Simulation summary

[r2SCAN] triclinic In7P6As [P1, no. 1], phosphorus-site tin (site 1 of 3), 1 in 18: unit cell dimension a = 5.961 angstrom, unit-cell edge length b = 7.300 angstrom, c = 9.458 angstrom, ⟨d⟩ from the doped site to its 4 NNs = 2.734 angstrom, atomic volume change ΔΩ/Ω_0 = 1.589 %